Calculated properties

Crystal, Symmetry, System, Functional, Result
Fe4NiGa2, "R-3m, rhombohedral", -, MS-B86bl, average DOS within approximately ±0.2 eV of the Fermi level 0.508 states/eV per atom; spin polarisation in the vicinity of the Fermi level -1.95 %; largest local spin magnetic moment μ_spin 2.346 Bohr magnetons
Ti2AuNiCu2In2, "P-4m2, tetragonal", same cell size and shape as Zr2AuNiCu2In2, HSE06, average DOS within approximately ±0.2 eV of the Fermi level 0.260 states/eV per atom